Simulation summary

Crystal; Symmetry; System; Method; Remark; Tr(Δρ0)/(3c) (c → 0) [μΩ cm per at.%]
Al5W; P6322; missing Al atom, the 2d Al site; RPBE + defect scattering theory; "not checked against measurements; only the initial slope, as a whole at.% may add far less"; 16.8